When the gas-phase dissociative ionization e⁻ + PCl2(OtBu) → PCl2⁺ + OtBu + 2 e⁻ is calculated with PBE0-D3(BJ)//ωB97X-D3(BJ) (remark: not checked against measurements), the thermochemical threshold energy at 0 K is 12.19 eV. When an In atom (bonded to 5 O at 2.09 to 2.21 Å) in In-Ga-Zn oxide (amorphous, 2:1:1 metal atomic ratio) (melt-quench model no. 7, without defects) is calculated with r2SCAN with semicore states (remark: such values missed their lab check, which had only other elements; a learned potential made the glass; the sign means little, as η is near 1), the quadrupole coupling C_Q of ¹¹⁵In is 112 MHz. We ran r2SCAN on amorphous indium zinc oxide (In:Zn = 1:2 in atomic ratio) with interstitial fluorine (charge -1, as a fluoride ion, with F bonded to Zn at 2.13 Å, Zn at 2.14 Å, In at 2.49 Å) (remark: a learned potential made the glass) and found that its highest harmonic wavenumber of the defect's atoms, with the host held is 282 cm-1 and its Bader charge of that F is -0.82 e. When N_O in alpha-aluminium oxide (R3̄c, no. 167) (charge +2, spin 1/2, about C1 symmetry, nucleus: Al with 5 O at 1.85 to 1.99 Å and 1 N at 1.96 Å, 1.96 Å from the atom with the most spin) is calculated with PBEsol on HSE06 geometries, the quadrupole coupling eQVzz/h of ²⁷Al is 4.38 MHz and the net spin on the atom (in its Voronoi cell) is -0.003 electrons. When one CH4 molecule in borophosphosilicate glass with a 3:2:14 molar ratio of boron to phosphorus to silicon (model composition Si₂₈B₆P₄O₇₅) (static, min.-energy site, 1 cell, d(center–nearest atom) = 2.88 Å in pristine glass, min. contact d(H···O) = 2.61 Å) is calculated with r2SCAN+rVV10 (remark: the glass is a bond-switching model), the harmonic wavenumber of the guest with the glass held still (highest mode) is 3160 cm-1, the harmonic wavenumber of the guest with the glass held still (2nd highest mode) is 3150 cm-1, the harmonic wavenumber of the guest with the glass held still (3rd highest mode) is 3130 cm-1, the harmonic wavenumber of the guest with the glass held still (4th highest mode) is 3020 cm-1, the harmonic wavenumber of the guest with the glass held still (5th highest mode) is 1540 cm-1 and the harmonic wavenumber of the guest with the glass held still (6th highest mode) is 1530 cm-1. When a gain peak (mostly the antisymmetric deformation of CH3 bonded to C) in the infrared difference spectrum (after less before, reacting groups only, field normal to the surface, 20 cm-1 line width) of the step N-H* + Hf(NEtMe)4 → N-Hf(NEtMe)3* + HNEtMe on NH₂/H-terminated AlN(101̄0) (one NH₂ on each surface Al, one H on each surface N) (0.9 nm² surface cell) is calculated with r2SCAN+rVV10 (remark: not checked against measurements; noisy force constants; the product may have lower forms), the infrared intensity gained (per cell, as that of one line of the same height) is 4.0 km/mol. We ran transition-state theory on HSE06-D3(BJ)//r2SCAN+rVV10 on bis(ethylbenzene)molybdenum adsorbed on a full inhibitor layer of trimethoxy(propyl)silane (bound by Si(nPr)(OMe)3 + H* → SiC5H13O2* + CH4O; 2.8 per nm²), less one molecule per cell, on amorphous SiO₂ with 4.1×10¹⁴ OH/cm² (surface cell area 1.45 nm²) (remark: not checked against measurements; one patch of a glass that a learned potential made; the slab has a lower form; with estimated vibrations) and found that its Arrhenius activation energy of molecular desorption (250 °C) is 0.82 eV, its log10 of the rate constant of molecular desorption in s⁻¹ (150 °C) is 8.7, its log10 of the rate constant of molecular desorption in s⁻¹ (250 °C) is 10.6 and its log10 of the rate constant of molecular desorption in s⁻¹ (350 °C) is 11.8. When HCOOH adsorbed on amorphous HfO2 with 6.7 OH per nm² (1.19 nm² cell) is calculated with transition-state theory on optB88-vdW//r2SCAN+rVV10 (remark: not checked against measurements; one patch of a glass that a learned potential made), the Arrhenius activation energy of molecular desorption (250 °C) is 1.12 eV, the log10 of the rate constant of molecular desorption in s⁻¹ (150 °C) is 3.9, the log10 of the rate constant of molecular desorption in s⁻¹ (250 °C) is 6.5, the log10 of the rate constant of molecular desorption in s⁻¹ (350 °C) is 8.2 and the log10 of the rate constant of molecular desorption in s⁻¹ (450 °C) is 9.4. We ran r2SCAN on an O atom (bonded to 1 Ga and 1 Zn; to 1 In, 1 Ga and 1 Zn without the defect; 2.16 Å from the defect) at an O vacancy (charge +2; the missing O was bonded to 1 In, 2 Ga and 1 Zn; nearest metals In at 2.2 Å, Ga at 2.2 Å, Ga at 2.4 Å, Zn at 3.1 Å and Ga at 3.2 Å) in In-Ga-Zn oxide (amorphous, 4:2:3 metal atomic ratio) (remark: not checked against measurements; a learned potential made the glass; the structure isn't a minimum in HSE06; without the cell's charged background, about 0.2 eV higher per unit of positive charge; with the core hole its sign may differ) and found that its initial-state O 1s binding-energy shift (relative to its element's mean in the defect-free film) is -0.09 eV and its initial-state O 1s binding-energy shift (relative to the same atom without the defect) is -0.13 eV. When PtAl₂ (platinum dialuminide) (Fm3̄m, no. 225) (CaF2 prototype, tensile axis ∥ [111], all other σij = 0) is calculated with r2SCAN (remark: not checked against measurements; approximate; only a few wavevectors were tested), the true stress at the first instability (by a soft phonon) is 14.1 GPa and the engineering tensile strain at the first instability is 15.4 %. When the reaction Hf(NMe2)4 → C8H23HfN4* + H* (by C-H scission; Hf(NMe2)4 = tetrakis(dimethylamido)hafnium) at a full inhibitor layer of 1-hexyne (bound by BuCCH → C6H9* + ½ H2; 6.3 per nm²), less one molecule per cell, on bare (0001) face of ruthenium (surface cell area 1.57 nm²) is calculated with optB88-vdW//r2SCAN+rVV10 (remark: not checked against measurements; from a constrained structure, not a true saddle), the transition-state energy (relative to the separated reactants) is 3.51 eV, the activation barrier (from the adsorbed state) is 4.30 eV and the shift of the transition-state energy by the inhibitor (inhibited less uninhibited surface, each at its best site) is 6.24 eV. When BaNi2P2 (I4/mmm) (r2SCAN structure) is calculated with LAK, the ballistic conductance per area (across the (001) plane) is 0.353 ×10¹⁵ S/m², the ballistic conductance per area (across the (100) plane) is 0.822 ×10¹⁵ S/m², the ballistic conductance per area (across the (110) plane) is 0.816 ×10¹⁵ S/m², the ballistic conductance per area (across the (101) plane) is 0.799 ×10¹⁵ S/m² and the ballistic conductance per area (across the (111) plane) is 0.803 ×10¹⁵ S/m². We ran r2SCAN ΔSCF on the mean line of the regular O atoms 3 to 5.5 Å from the metal in the monoclinic HfO2(010) in a stack of Mo(110)/m-HfO₂(010)/Mo(110) MIM structure with 5.6 added oxygen atoms per nm² (remark: one small model of the interface; the oxide's binding energies are probably too high) and found that its core-level O 1s binding energy (from the Fermi level, calibrated to one measured line) is 531.07 eV. We ran LAK ΔSCF on r2SCAN geometries on a metal with a share of the trapped electrons at interstitial H (charge -1; with two electrons trapped on metals) in amorphous InGaZnO4 (cooled at 270 K/ps) (remark: not checked against measurements; a learned potential made the glass; without the cell's charged background, about 0.2 eV higher per unit of positive charge; some sites include a lasting rearrangement of the glass; most sites are probably less stable than at charge +1) and found that its core-level Ga 2p binding-energy shift (relative to its element's mean in the defect-free film, mean over 8 sites where that is Ga) is -0.35 eV, its core-level Ga 2p binding-energy shift (relative to its element's mean in the defect-free film, lowest of 8 sites where that is Ga) is -0.83 eV and its core-level Ga 2p binding-energy shift (relative to its element's mean in the defect-free film, highest of 8 sites where that is Ga) is 0.04 eV. We ran B3LYP-D4/C-PCM on the fourth transition state in the aqueous cleavage of the Ge-O bond of Ge(OH)2F-OGe(OH)3 (a cluster model of GeO2) by acid hydrolysis with H3O⁺ (3 further explicit waters, etchant at 1 mol/L, associative path; at this point: Ge-O breaks) and found that its Ge-O distance (bond to the leaving group) is 2.673 Å and its magnitude of the imaginary frequency is 54 cm-1. We ran r2SCAN on the coherent (111) twin boundary in AlSb (aluminium antimonide) (F4̄3m, no. 216) (twinned by rotation, not reflection, both in-plane axes shortened by 2%) and found that its expansion normal to the fault is 0.007 Å and its step in an electron's potential energy across the fault (going towards the cation face) is -0.001 eV.